Crystal & Space group & Method & Result \\
\hline
La3AsPO & P21/m & r²SCAN+rVV10 & incompressibility 62 GPa \\
Na3YBi2Se6 & C2/m & r²SCAN+rVV10 shifted to the HSE06 gap & RI (λ = 589 nm, ⊥ ab plane) 2.98; a-axis refractive index at 589 nm 3.35; refractive index n along [010] at λ = 589 nm 3.36 \\
Cs2PuI4Cl2 & C2/m & r²SCAN+U & average Bader volume of Cs 41.5 Å3; average Bader volume of Pu 19.9 Å3; average Bader volume of I 53.0 Å3; average Bader volume of Cl 36.2 Å3 \\
ThTa2O7 & C2/m & r2SCAN meta-GGA & thorium 6d occupation number per atom 1.3; occupied Th 6d band center relative to the valence band maximum -3.27 eV; thorium 5f occupation number per atom 0.6; occupied Th 5f band center relative to the valence band maximum -1.96 eV; tantalum 5d occupation number per atom 2.3; occupied Ta 5d band center relative to the valence band maximum -3.97 eV \\
Na3YPu2S6 & C2/m & r2SCAN meta-GGA & μ_0M_s 0.41 T \\
Be2MnBr6 & Ibam & r²SCAN+U+rVV10 & net magnetization 0.0 Bohr magnetons per atom \\
Sc2Mn2Co15 & R-3m & r2SCAN meta-GGA & mean atomic volume 12 Å³ per atom \\
Sc3Cu4Si4 & Immm & r2SCAN meta-GGA & interband contribution to ε2 at 3 eV 17; interband contribution to ε2 at 5 eV 10 \\
Ba2CuMgFe2F14 & C2/c & r²SCAN+U & m(Cu) -0.76 μB; m(Fe) 4.06 μB \\
LiCmP4O12 & C2/c & r2SCAN meta-GGA & shortest P–O bond length 1.49 Å; shortest Li–O bond length 1.95 Å; Cm–O nearest-neighbor distance 2.37 Å \\
TlCaGaO4 & Cmcm & r2SCAN meta-GGA & hull distance 42 meV atom⁻¹; cohesive energy Ec 4.56 eV atom⁻¹; theoretical density 6.35 g/cm³; formation energy per atom including spin-orbit coupling -1.930 eV atom⁻¹ \\
MoMn4Zn & F-43m & r2SCAN meta-GGA & formation energy 0.2 eV atom⁻¹ \\